Simulation summary

| Formula | Symmetry | Method | Formation energy from the elements [eV/atom] |
|---|---|---|---|
| cobalt distannide | No. 140 | DFT (r2SCAN) | 0.10 |